- tungsten (Im-3m, #229), W-site Rh impurity at the screw dislocation (b = 1/2⟨111⟩), Burgers vector 1/2⟨111⟩, line along ⟨111⟩, one defect per 8.2 Å of line: r2SCAN on PBEsol geometries (remark: this method missed its lab check) defect–dislocation binding energy, positive for attraction 1.12 eV
- silicon (Fd-3m, #227), Fe on an interstitial site at the 90° Lomer dislocation, Burgers vector 1/2⟨110⟩, line along ⟨110⟩, glide plane (001), core structure: 5/7 ring, one defect per 15.4 Å of line: r2SCAN meta-GGA (remark: this method missed its lab check; the crystal between the cell's cores is strongly sheared) binding energy to the dislocation (positive = attractive) at a Fermi level 0.21 eV above the VBM 0.23 eV, binding energy to the dislocation (positive = attractive) at a Fermi level 0.54 eV above the VBM 0.22 eV
- Ru (P63/mmc), Al on Ru's site at the prismatic ⟨a⟩ edge dislocation, Burgers vector 1/3⟨11-20⟩, line along [0001], glide plane (1-100), one defect per 8.5 Å of line: DFT (PBEsol) (remark: the same calculation in r2SCAN missed its lab check in other metals) defect–dislocation binding energy, positive for attraction 1.10 eV
- silicon carbide (P63mc, #186), substitutional B on the Si site at the Si-core 30° Shockley partial in the basal plane, 4H polytype, Burgers vector 1/3⟨1-100⟩, line along ⟨11-20⟩, glide plane (0001), core structure: glide set, with its core atoms paired along the line, one defect per 12.3 Å of line: dielectric-dependent r2SCAN hybrid on r2SCAN geometries (remark: the same calculation in r2SCAN missed its lab check in Si) binding energy to the dislocation (positive = attractive) for a mid-gap Fermi level, charge state +1 at the core and -1 in the bulk 1.19 eV
- gallium arsenide (F-43m, #216), Ni_i at the As-terminated core of the 30° Shockley partial, Burgers vector 1/6⟨112⟩, line along ⟨110⟩, glide plane (111), core structure: glide set, with its core atoms paired along the line, one defect per 16.0 Å of line: HSE06 on r2SCAN geometries (remark: the same calculation in r2SCAN missed its lab check in Si; includes the potential of a charged line, which depends on the cell) binding energy to the dislocation (positive = attractive) at a Fermi level 0.12 eV above the VBM 0.02 eV, binding energy to the dislocation (positive = attractive) at a Fermi level 0.93 eV above the VBM 1.17 eV
- molybdenum (Im-3m, #229), Os_Mo at the 1/2⟨111⟩ edge dislocation, Burgers vector 1/2⟨111⟩, line along ⟨112⟩, glide plane (110), one defect per 7.7 Å of line: RPBE on PBEsol geometries (remark: the same calculation in r2SCAN missed its lab check in other metals) defect–dislocation binding energy, positive for attraction 0.74 eV
- aluminum (Fm-3m, #225), Si_Al at the 60° 1/2⟨110⟩ dislocation, Burgers vector 1/2⟨110⟩, line along ⟨110⟩, glide plane (111), one defect per 8.5 Å of line: RPBE on PBEsol geometries (remark: the same calculation in r2SCAN missed its lab check) defect–dislocation binding energy, positive for attraction 0.14 eV
- gallium nitride (P63mc, #186), In_Ga at a c-type screw threading dislocation, Burgers vector [0001], line along [0001], lowest core structure found, one defect per 10.4 Å of line: dielectric-dependent r2SCAN hybrid on r2SCAN geometries (remark: the same calculation in r2SCAN missed its lab check in Si) defect–dislocation binding energy for q = 0, positive for attraction 0.68 eV
- germanium (Fd-3m, #227), Ni_Ge at the 90° Shockley partial, Burgers vector 1/6⟨112⟩, line along ⟨110⟩, glide plane (111), core structure: glide set, with the double-period reconstruction, one defect per 16.1 Å of line: r2SCAN meta-GGA (remark: this method missed its lab check in Si) binding energy to the dislocation (positive = attractive) for a mid-gap Fermi level, charge state -2 at the core and -1 in the bulk 0.87 eV, defect–dislocation binding energy for q = -1, positive for attraction 0.85 eV, defect–dislocation binding energy for q = -2, positive for attraction 1.08 eV
- rhodium metal (Fm-3m, #225), Zn_Rh at the 60° 1/2⟨110⟩ dislocation, Burgers vector 1/2⟨110⟩, line along ⟨110⟩, glide plane (111), one defect per 8.0 Å of line: DFT (PBEsol) (remark: the same calculation in r2SCAN missed its lab check in other metals) defect–dislocation binding energy, positive for attraction 0.31 eV
- Cu (Fm-3m), Ge on Cu's site at the 1/2⟨110⟩ 60° dislocation, Burgers vector 1/2⟨110⟩, line along ⟨110⟩, glide plane (111), one defect per 7.6 Å of line: DFT (PBEsol) (remark: the same calculation in r2SCAN missed its lab check) defect–dislocation binding energy, positive for attraction 0.16 eV
- indium phosphide (F-43m, #216), beryllium on the indium sublattice at the P-core 90° Shockley partial dislocation, Burgers vector 1/6⟨112⟩, line along ⟨110⟩, glide plane (111), core structure: glide set, with the double-period reconstruction, one defect per 16.7 Å of line: HSE06 on r2SCAN geometries (remark: the same calculation in r2SCAN missed its lab check in Si; includes the potential of a charged line, which depends on the cell) binding energy to the dislocation (positive = attractive) at a Fermi level 0.55 eV above the VBM 0.53 eV, binding energy to the dislocation (positive = attractive) at a Fermi level 1.35 eV above the VBM 0.53 eV
- titanium (P63/mmc, #194), copper on the titanium site at the prism-plane a-type edge dislocation, Burgers vector 1/3⟨11-20⟩, line along [0001], glide plane (1-100), one defect per 9.2 Å of line: DFT (PBEsol) (remark: the same calculation in r2SCAN missed its lab check in other metals) defect–dislocation binding energy, positive for attraction 0.57 eV